r2SCAN+rVV10 gives a zero-bias junction of w-Zn0.67Mg0.33O(0001) with N-terminated TaN(111) on both sides (thickness: 8 cation planes, alloy ordering: zigzag chains of the minority cation, electrodes: B1 TaN strained to the film, model: abrupt, single-domain, interface: the one P points away from) (remark: not checked against measurements; an electrode reconstructed) a 2D density of O(film)···Ta(electrode) close contacts of 11.0 per nm², a length of the shortest contact between oxygen in the film and tantalum in the electrode of 2.11 Å, an average O(film)–Ta(electrode) contact distance of 2.20 Å, a 2D density of Zn(film)···Ta(electrode) close contacts of 7.3 per nm², a length of the shortest contact between zinc in the film and tantalum in the electrode of 2.89 Å and an average Zn(film)–Ta(electrode) contact distance of 2.93 Å. r2SCAN+rVV10 predicts that a shorted capacitor of polar (Pca21) Hf0.5Zr0.5O2 (001) between Ta-ended TaN(111) electrodes (6 cation planes thick, ordered alloy, rock-salt TaN strained to fit the film, abrupt single-domain model, polarization counted from cubic fluorite, at the interface that the polarization points away from) (remark: not checked against measurements; an electrode reconstructed) has a 2D density of O(film)···Ta(electrode) close contacts of 22.7 per nm², a length of the shortest contact between oxygen in the film and tantalum in the electrode of 2.12 Å, an average O(film)–Ta(electrode) contact distance of 2.19 Å, a 2D density of Hf(film)···Ta(electrode) close contacts of 12.6 per nm², a length of the shortest contact between hafnium in the film and tantalum in the electrode of 2.94 Å and an average Hf(film)–Ta(electrode) contact distance of 3.48 Å.